| formula | space group | lab value | functional | remark | formation energy [eV per atom] |
|---|---|---|---|---|---|
| InBiO4 | P2/c | - | MACE-MPA-0 (machine-learned potential) | - | -1.29 |
| tetragonal tungstia | P4/ncc | WO3 (P21/c): formation enthalpy = -194 kcal/mol (298 K) | rev-vdW-DF2 | - | -2.29 |
| TiNbMoCu5 | P4/mmm | - | HSE | - | 0.13 |
| VPd2Au | Fmmm | - | WC | doubtful: it includes the strain energy of another functional's geometry | -0.23 |
| Sc2ZrSe4 | Cmmm | - | PET-OMat-S (machine-learned potential) | - | -1.59 |
| CuInSn | P42/mmc | - | PET-MAD-S 1.6 (machine-learned potential) | - | -0.01 |
| Li2MgThTe4 | P2/m | - | GGA-PBEsol | - | -1.01 |
| VMoSSe3 | P3m1 | - | DFT-LDA | doubtful: it includes the strain energy of another functional's geometry | -0.82 |
| Pb2ZnSnS4 | Pmm2 | - | SCAN+rVV10 | doubtful: it includes the strain energy of another functional's geometry | -0.52 |
| Cu2ZnIn2Se3S2 | Cm | - | r²SCAN | - | -0.65 |
| Zr4In2BN | P-3m1 | - | HSE | doubtful: it includes the strain energy of another functional's geometry | -0.87 |
| SrZn2F6 | C2/m | - | SevenNet-l3i5+D3(BJ) (machine-learned potential) | - | -2.89 |
| Hf3GeSn2 | P3m1 | - | HSE | - | 0.04 |
| NiCu2Al | I4/mmm | - | r²SCAN+rVV10 | - | -0.26 |
| Ta2AuAl | I4/mmm | - | SCAN | - | -0.40 |
| GaAl3N3Sb | Amm2 | - | HSE | doubtful: it includes the strain energy of another functional's geometry | -0.45 |